Computed values

When a neutral Ga interstitial in AlGa8Pd6 [R-3] (pure-element reservoirs, 30-atom supercell) is calculated with r²SCAN+SOC (remark: doubtful: it includes the strain energy of another functional's geometry), the defect formation energy is 1.3 eV.